Simulation summary

* hydrogenated amorphous silicon carbonitride (a-SiCN:H, 39 at.% H, Si36N22C28H54 cell), reaction Si-H + CH3OH → Si-OCH3 + H2 of one molecule with one Si-H bond, one representative 1.49 Å bond, attacked Si coordinated by 2 H and 2 C, leaving H by 1 Si: r2SCAN+rVV10 (remark: not checked against measurements; the glass is a bond-switching model) energy of the molecule beside the bond before it reacts (relative to the free gas and the empty glass) -0.57 eV
* HfSiO4 (amorphous), reaction Hf-O + H2O → Hf-OH + H-O of one molecule with one Hf-O bond, at a typical 2.07 Å bond making Hf–O–Hf angles of 98° and 138°, target Hf bonded to 6 O, leaving O to 3 Hf: r2SCAN on r2SCAN+rVV10 geometries (remark: not checked against measurements; a learned potential made the glass; other bonds change too; the search is unsure in glasses with a metal) energy of the molecule beside the bond before it reacts (relative to the free gas and the empty glass) -1.04 eV
* organosilicate glass (SiCOH) with CH2 as a quarter of its bridges (modelled as Si32C16O48H32), reaction Si-C + HCl → Si-Cl + H-C of one molecule with one Si-C bond, at one 1.84 Å bond picked as typical, with the attacked Si bonded to 3 O and 1 C, and the leaving C to 2 H and 2 Si at angles of 105°, 106° and 132° to the bond: PBE0-D3(BJ) on r2SCAN+rVV10 geometries (remark: not checked against measurements; the glass is a bond-switching model) energy of the molecule beside the bond before it reacts (relative to the free gas and the empty glass) -0.39 eV
* Si-rich a-SiN:H with 13 at.% H (Si52N56H16 model), reaction Si-N + H2O → Si-OH + H-N of one molecule with one Si-N bond, at one 1.73 Å bond picked as typical, with the attacked Si bonded to 1 H, 2 N and 1 Si, and the leaving N to 3 Si at angles of 108° and 127° to the bond: PBE0-D3(BJ) on r2SCAN+rVV10 geometries (remark: not checked against measurements; the glass is a bond-switching model; other bonds change too) energy of the molecule beside the bond before it reacts (relative to the free gas and the empty glass) -0.58 eV
* amorphous SiBCN with 8 at.% H (Si28B24N54C8H10 model), reaction B-N + NH3 → B-NH2 + H-N of one molecule with one B-N bond, for a typical B–N bond of 1.45 Å, with 2 N and 1 C neighbors on the attacked B and 1 B and 2 Si on the leaving N, whose other bonds make angles of 104° and 116° with this bond: r2SCAN+rVV10 (remark: not checked against measurements; the glass is a bond-switching model; other bonds change too; this glass's gap and easiest reactions may be those of defects) energy of the molecule beside the bond before it reacts (relative to the free gas and the empty glass) -1.31 eV
* hydrogenated amorphous silicon carbide (a-SiC:H, 42 at.% H, Si40C44H60 cell), reaction Si-Si + H2 → Si-H + H-Si of one molecule with one Si-Si bond, at one 2.49 Å bond picked for a low product, with the attacked Si bonded to 3 C and 1 Si, and the leaving Si to 1 H, 2 C and 1 Si at angles of 96°, 107° and 119° to the bond: r2SCAN+rVV10 (remark: not checked against measurements; the glass is a bond-switching model) energy of the molecule beside the bond before it reacts (relative to the free gas and the empty glass) 1.15 eV
* TiO2 (amorphous), reaction Ti-O + H2O → Ti-OH + H-O of one molecule with one Ti-O bond, a single typical 1.77 Å bond between the attacked Ti (bound to 6 O) and the leaving O (bound to 2 Ti, bond angle 155°): PBE0-D3(BJ) on r2SCAN+rVV10 geometries (remark: not checked against measurements; a learned potential made the glass; other bonds change too; the search is unsure in glasses with a metal) energy of the molecule beside the bond before it reacts (relative to the free gas and the empty glass) 0.27 eV
* organosilicate glass (SiCOH) with two methyl groups to three Si (modelled as Si27C18O45H54), reaction Si-O + H2O → Si-OH + H-O of one molecule with one Si-O bond, at one 1.63 Å bond picked for a low transition state, with the attacked Si bonded to 4 O, and the leaving O to 2 Si at an angle of 126° to the bond: rev-vdW-DF2 on r2SCAN+rVV10 geometries (remark: not checked against measurements; the glass is a bond-switching model) energy of the molecule beside the bond before it reacts (relative to the free gas and the empty glass) -0.41 eV
* organosilicate glass (SiCOH) with one methyl group to each Si (modelled as Si22C22O33H66), reaction Si-O + NH3 → Si-NH2 + H-O of one molecule with one Si-O bond, at one 1.63 Å bond picked for a low transition state, with the attacked Si bonded to 3 O and 1 C, and the leaving O to 2 Si at an angle of 140° to the bond: rev-vdW-DF2 on r2SCAN+rVV10 geometries (remark: not checked against measurements; the glass is a bond-switching model; other bonds change too) energy of the molecule beside the bond before it reacts (relative to the free gas and the empty glass) 0.16 eV
* a-Si:H (10% H, H12Si108 cell), reaction Si-H + H2 → Si-H + H2 of one molecule with one Si-H bond, at one 1.49 Å bond picked as typical, with the attacked Si bonded to 1 H and 3 Si, and the leaving H to 1 Si: r2SCAN+rVV10 (remark: not checked against measurements; a learned potential made the glass; some cells of the glass have a lower form) energy of the molecule beside the bond before it reacts (relative to the free gas and the empty glass) 0.22 eV
* borophosphosilicate glass with three B and two P to 14 Si (modelled as Si28B6P4O75), reaction B-O + HCl → B-Cl + H-O of one molecule with one B-O bond, at one 1.37 Å bond picked for a low transition state, with the attacked B bonded to 3 O, and the leaving O to 1 B and 1 Si at an angle of 118° to the bond: r2SCAN on r2SCAN+rVV10 geometries (remark: not checked against measurements; the glass is a bond-switching model) energy of the molecule beside the bond before it reacts (relative to the free gas and the empty glass) -0.33 eV
* amorphous Si2N2O, reaction Si-O + H2O → Si-OH + H-O of one molecule with one Si-O bond, at one 1.63 Å bond picked for a low transition state, with the attacked Si bonded to 3 O and 1 N, and the leaving O to 2 Si at an angle of 122° to the bond: PBE0-D3(BJ) on r2SCAN+rVV10 geometries (remark: not checked against measurements; a learned potential made the glass) energy of the molecule beside the bond before it reacts (relative to the free gas and the empty glass) -0.58 eV
* Hf2Si2O5N2 (amorphous), reaction Hf-N + NH3 → Hf-NH2 + H-N of one molecule with one Hf-N bond, at one 2.01 Å bond picked for a low transition state and for a low product, with the attacked Hf bonded to 4 O and 2 N, and the leaving N to 2 Si and 1 Hf at angles of 121° and 138° to the bond: r2SCAN on r2SCAN+rVV10 geometries (remark: not checked against measurements; a learned potential made the glass; other bonds change too; the search is unsure in glasses with a metal) energy of the molecule beside the bond before it reacts (relative to the free gas and the empty glass) -1.14 eV
* amorphous AlN, reaction Al-N + NH3 → Al-NH2 + H-N of one molecule with one Al-N bond, at one 1.9 Å bond picked as typical, with the attacked Al bonded to 4 N, and the leaving N to 4 Al at angles of 112°, 116° and 121° to the bond: rev-vdW-DF2 on r2SCAN+rVV10 geometries (remark: not checked against measurements; a learned potential made the glass; other bonds change too; the search is unsure in glasses with a metal) energy of the molecule beside the bond before it reacts (relative to the free gas and the empty glass) 4.04 eV
* amorphous SiO2, reaction Si-O + HCl → Si-Cl + H-O of one molecule with one Si-O bond, at one 1.63 Å bond picked for a low product, with the attacked Si bonded to 4 O, and the leaving O to 2 Si at an angle of 143° to the bond: r2SCAN on r2SCAN+rVV10 geometries (remark: not checked against measurements; a learned potential made the glass) energy of the molecule beside the bond before it reacts (relative to the free gas and the empty glass) -0.22 eV
* HfO2 (amorphous), reaction Hf-O + NH3 → Hf-NH2 + H-O of one molecule with one Hf-O bond, one reaction site selected for a low transition state, bond length 3.55 Å, 6 O on the attacked Hf, 3 Hf on the leaving O, angles to that bond at O of 85°, 95° and 126°: r2SCAN on r2SCAN+rVV10 geometries (remark: not checked against measurements; a learned potential made the glass; other bonds change too; the search is unsure in glasses with a metal; counted from a lower form of the glass) energy of the molecule beside the bond before it reacts (relative to the free gas and the empty glass) 0.63 eV
* silicon oxycarbide (amorphous, 9 at% C, 0 at% H, model formula Si42C10O64), reaction Si-C + H2O → Si-OH + H-C of one molecule with one Si-C bond, cleavage of one 2.05 Å bond chosen for a low-lying transition state, between an attacked Si bonded to 2 O and 2 C and a leaving C bonded to 4 Si at 100°, 101° and 113° to the cleaved bond: PBE0-D3(BJ) on r2SCAN+rVV10 geometries (remark: not checked against measurements; the glass is a bond-switching model) energy of the molecule beside the bond before it reacts (relative to the free gas and the empty glass) -0.36 eV
* Zn2SiO4 (amorphous), reaction Si-O + H2O → Si-OH + H-O of one molecule with one Si-O bond, single typical site, bond length 1.66 Å, target Si coordination: 4 O, leaving O coordination: 2 Si and 1 Zn, angles to the bond at O: 120°, 121°: PBE0-D3(BJ) on r2SCAN+rVV10 geometries (remark: not checked against measurements; a learned potential made the glass; other bonds change too; the search is unsure in glasses with a metal; includes a lasting rearrangement of the glass) energy of the molecule beside the bond before it reacts (relative to the free gas and the empty glass) -0.03 eV
* amorphous carbon-doped silicon oxide (SiCOH) with a methyl/Si molar ratio of one third (represented by Si30C10O55H30), reaction Si-CH3 + HCl → Si-Cl + CH4 of one molecule with one Si-CH3 bond, for one representative 1.83 Å Si–C bond, attacked Si coordinated by 3 O and 1 C, leaving C by 3 H and 1 Si, at 109°, 111° and 112° to the breaking bond: rev-vdW-DF2 on r2SCAN+rVV10 geometries (remark: not checked against measurements; the glass is a bond-switching model) energy of the molecule beside the bond before it reacts (relative to the free gas and the empty glass) -0.18 eV
* PSG with a cation fraction P/(P + Si) of 1/9 (model Si32P4O74), reaction Si-O + HBr → Si-Br + H-O of one molecule with one Si-O bond, local geometry of one site selected for a low transition state: Si–O 1.63 Å, Si–O–Si 127°, 4 O nearest neighbours at the attacked Si, 2 Si at the leaving O: r2SCAN on r2SCAN+rVV10 geometries (remark: not checked against measurements; the glass is a bond-switching model) energy of the molecule beside the bond before it reacts (relative to the free gas and the empty glass) -0.02 eV
* amorphous Si44O66 (SiOₓ, x = 1.5), reaction Si-Si + NH3 → Si-NH2 + H-Si of one molecule with one Si-Si bond, at one 2.42 Å bond selected for low transition-state energy, attacked Si coordinated by 2 O and 2 Si, leaving Si by 2 O and 2 Si, its other bonds at 101°, 105° and 125° to the breaking bond: r2SCAN on r2SCAN+rVV10 geometries (remark: not checked against measurements; the glass is a bond-switching model; other bonds change too) energy of the molecule beside the bond before it reacts (relative to the free gas and the empty glass) -0.02 eV
* amorphous SrTiO3, reaction Ti-O + H2O → Ti-OH + H-O of one molecule with one Ti-O bond, at one 1.8 Å bond picked for a low transition state, with the attacked Ti bonded to 5 O, and the leaving O to 1 Ti and 3 Sr at angles of 100°, 100° and 106° to the bond: r2SCAN+rVV10 (remark: not checked against measurements; a learned potential made the glass; other bonds change too; the search is unsure in glasses with a metal) energy of the molecule beside the bond before it reacts (relative to the free gas and the empty glass) -0.94 eV
* amorphous ZrSiO4, reaction Si-O + H2O → Si-OH + H-O of one molecule with one Si-O bond, at one 1.64 Å bond picked as typical, with the attacked Si bonded to 4 O, and the leaving O to 1 Si and 2 Zr at angles of 113° and 132° to the bond: r2SCAN on r2SCAN+rVV10 geometries (remark: not checked against measurements; a learned potential made the glass; other bonds change too; the search is unsure in glasses with a metal) energy of the molecule beside the bond before it reacts (relative to the free gas and the empty glass) -0.77 eV
* amorphous Ta3N5, reaction Ta-N + H2O → Ta-OH + H-N of one molecule with one Ta-N bond, at one 1.93 Å bond picked for a low transition state and for a low product, with the attacked Ta bonded to 6 N, and the leaving N to 2 Ta at an angle of 145° to the bond: r2SCAN+rVV10 (remark: not checked against measurements; a learned potential made the glass; other bonds change too; the search is unsure in glasses with a metal) energy of the molecule beside the bond before it reacts (relative to the free gas and the empty glass) -0.49 eV